With r2SCAN, we obtain for Ba3SrRhAu (Pmm2) a ΔH$_{f}$ of -0.4 eV per atom.
Calculations on Sc substituting for Lu (ScLu) in LuCo$_{3}$B$_{2}$ (No. 191) (site fraction 1/6) with r2SCAN yield an a-axis length of 4.927 Å, a cell length c of 2.948 Å, a ⟨d⟩ from the doped site to its 20 NNs of 2.859 Å and a ΔV/V (per-atom volumes) of -0.585 %.
Calculations on SrNi$_{2}$In$_{2}$ (No. 12) with HISS yield an electronic density of states near the Fermi level (within about 0.2 eV) of 0.417 states/eV per atom.
Calculations on the neutral Ru vacancy (VRu) (8-fold site) in Nb$_{2}$Ru$_{3}$Al (No. 123) (vs. pure elements, 24 atoms/cell) with rVV10 yield an energy of formation of 1.4 eV.